Computed values

DFT-r2SCAN run on zinc blende GaN in No. 216, Si atom occupying a N lattice site, 1 in every 16 substituted finished: total spin moment m_s of the cell = 1 μB, largest atomic spin magnetic moment = 0.162 μB
DFT-PBEsol run on Al3InN4 in No. 8, neutral N vacancy (site 3 of 4), cell size N_atoms = 32 (remark: doubtful: the moment doesn't fit the electron count, so bands are partly filled on this k-mesh) finished: total spin moment m_s of the cell = 0.526 μB, largest atomic spin magnetic moment = 0.047 μB
PBE+D3(BJ) run on 2H-MoS2 in P63/mmc, Fe substituting for Mo, under +1% of biaxial strain in the (0001) plane, 1 in 8 finished: total spin moment m_s of the cell = 2.006 μB, largest atomic spin magnetic moment = 1.788 μB
DFT-PBE run on SrLiN in No. 131, neutral N vacancy, cell size N_atoms = 24 finished: total spin moment m_s of the cell = 0.999 μB, largest atomic spin magnetic moment = 0.025 μB